Q: What does HSE06+D3 give for Mg3SbP (C2/m)?
A: The enthalpy of formation is -0.60 eV atom⁻¹.